Simulation summary

According to r2SCAN+rVV10, Ni$_{4}$SeO$_{3}$ in I$\bar{4}$2m has a formation energy per atom of -0.67 eV atom⁻¹.
At the PBEsol level, CaGa2Si2 in P-3m1 shows a formation energy per atom of -0.25 eV atom⁻¹.
According to LDA, SbAsP$_{6}$ in R3 (remark: doubtful: it includes the strain energy of another functional's geometry) has a formation energy per atom of 0.11 eV atom⁻¹.
According to r2SCAN+rVV10, Ta$_{2}$V$_{3}$Mn in R$\bar{3}$m has a formation energy per atom of -0.21 eV atom⁻¹.
At the SevenNet-0 (machine-learned potential) level, PdSe$_{2}$F in C222$_{1}$ shows a formation energy per atom of -0.56 eV atom⁻¹.
At the BLYP level, MgTiPtPd in F$\bar{4}$3m (remark: doubtful: it includes the strain energy of another functional's geometry) shows a formation energy per atom of -0.83 eV atom⁻¹.
According to LDA, InAlGa₂P₄ in Amm2 has a formation energy per atom of -0.38 eV atom⁻¹.
According to r2SCAN, Zn$_{5}$Se$_{3}$STe in Cm has a formation energy per atom of -0.80 eV atom⁻¹.
According to optPBE-vdW, Sn$_{3}$SeS$_{5}$ in R3 has a formation energy per atom of -0.48 eV atom⁻¹.
According to r2SCAN+D3(BJ), NaSi in P3m1 has a formation energy per atom of 0.00 eV atom⁻¹.
At the r2SCAN level, SrV2O6 in C2/m shows a formation energy per atom of -2.79 eV atom⁻¹.
According to r2SCAN, AlGeSb in R-3m has a formation energy per atom of -0.02 eV atom⁻¹.